Sc2HfN3 in P-3m1; the Boltzmann equation for a metal (r2SCAN, scaled by Ziman's formula, with PBEsol's spin-orbit correction); phonon-limited electrical resistivity at 77 K from the Ziman formula 0.76 micro-ohm cm
intermetallic NbNi₄Au in F4̄3m; the Boltzmann equation for a metal (r2SCAN, scaled by Ziman's formula, with PBEsol's spin-orbit correction); phonon-limited electrical resistivity at 77 K from the Ziman formula 5.42 micro-ohm cm
intermetallic TiNbRe₂ in Fm3̄m; the Boltzmann equation for a metal (r2SCAN, scaled by Ziman's formula, with PBEsol's spin-orbit correction); phonon-limited electrical resistivity at 77 K from the Ziman formula 0.80 micro-ohm cm
scandium hafnium nitride (Sc₃Hf₂N₄) in C2/m; the Boltzmann equation for a metal (r2SCAN, scaled by Ziman's formula, with PBEsol's spin-orbit correction); phonon-limited electrical resistivity at 77 K from the Ziman formula 4.89 micro-ohm cm
intermetallic ScPb in I4₁/amd; the Boltzmann equation for a metal (r2SCAN, scaled by Ziman's formula, with PBEsol's spin-orbit correction); phonon-limited electrical resistivity at 77 K from the Ziman formula 5.64 micro-ohm cm
W2CuAl5 in P4/mmm; the Boltzmann equation for a metal (r2SCAN, scaled by Ziman's formula, with PBEsol's spin-orbit correction); phonon-limited electrical resistivity at 77 K from the Ziman formula 3.02 micro-ohm cm
intermetallic VW₃ in Fm3̄m; the Boltzmann equation for a metal (r2SCAN, scaled by Ziman's formula, with PBEsol's spin-orbit correction); phonon-limited electrical resistivity at 77 K from the Ziman formula 0.56 micro-ohm cm
AuCu3-type YSn₃; the Boltzmann equation for a metal (r2SCAN, scaled by Ziman's formula, with PBEsol's spin-orbit correction); phonon-limited electrical resistivity at 77 K from the Ziman formula 7.59 micro-ohm cm
intermetallic Hf₄Al₃ in P6/mmm; the Boltzmann equation for a metal (r2SCAN, scaled by Ziman's formula, with PBEsol's spin-orbit correction); phonon-limited electrical resistivity at 77 K from the Ziman formula 3.59 micro-ohm cm
AuCu3-type LuPd₃; the Boltzmann equation for a metal (r2SCAN, scaled by Ziman's formula, with PBEsol's spin-orbit correction); phonon-limited electrical resistivity at 77 K from the Ziman formula 1.79 micro-ohm cm
Sc4Bi3Se in P4/mmm, spin-orbit: if heavy; the Boltzmann equation for a metal (r2SCAN, scaled by Ziman's formula, with PBEsol's spin-orbit correction); phonon-limited electrical resistivity at 77 K from the Ziman formula 14.19 micro-ohm cm
intermetallic YZrPt₆ in Fm3̄m, spin-orbit: if heavy; the Boltzmann equation for a metal (r2SCAN, scaled by Ziman's formula, with PBEsol's spin-orbit correction); phonon-limited electrical resistivity at 77 K from the Ziman formula 2.98 micro-ohm cm
C15 TaV₂ in Fd3̄m; the Boltzmann equation for a metal (r2SCAN, scaled by Ziman's formula, with PBEsol's spin-orbit correction); phonon-limited electrical resistivity at 77 K from the Ziman formula 12.02 micro-ohm cm
intermetallic BaInSn in P6₃/mmc; the Boltzmann equation for a metal (r2SCAN, scaled by Ziman's formula, with PBEsol's spin-orbit correction); phonon-limited electrical resistivity at 77 K from the Ziman formula 26.80 micro-ohm cm
lanthanum copper antimonide (LaCuSb₂) in P4/nmm; the Boltzmann equation for a metal (r2SCAN, scaled by Ziman's formula, with PBEsol's spin-orbit correction); phonon-limited electrical resistivity at 77 K from the Ziman formula 9.47 micro-ohm cm
thallium zirconium nitride (TlZr₃N₂) in P6₃/mmc; the Boltzmann equation for a metal (r2SCAN, scaled by Ziman's formula, with PBEsol's spin-orbit correction); phonon-limited electrical resistivity at 77 K from the Ziman formula 11.94 micro-ohm cm
scandium bismuth selenide (Sc₅Bi₄Se) in I4/mmm; the Boltzmann equation for a metal (r2SCAN, scaled by Ziman's formula, with PBEsol's spin-orbit correction); phonon-limited electrical resistivity at 77 K from the Ziman formula 15.96 micro-ohm cm
aluminum hafnium nitride (Al₂Hf₅N₃) in R3̄m; the Boltzmann equation for a metal (r2SCAN, scaled by Ziman's formula, with PBEsol's spin-orbit correction); phonon-limited electrical resistivity at 77 K from the Ziman formula 4.95 micro-ohm cm
hafnium niobium carbide (HfNb₂C₂) in R3̄m, spin-orbit: if heavy; the Boltzmann equation for a metal (r2SCAN, scaled by Ziman's formula, with PBEsol's spin-orbit correction); phonon-limited electrical resistivity at 77 K from the Ziman formula 1.62 micro-ohm cm
intermetallic Ta₂V₃Mn in R3̄m; the Boltzmann equation for a metal (r2SCAN, scaled by Ziman's formula, with PBEsol's spin-orbit correction); phonon-limited electrical resistivity at 77 K from the Ziman formula 1.28 micro-ohm cm
B2 OsAl; the Boltzmann equation for a metal (r2SCAN, scaled by Ziman's formula, with PBEsol's spin-orbit correction); phonon-limited electrical resistivity at 77 K from the Ziman formula 1.35 micro-ohm cm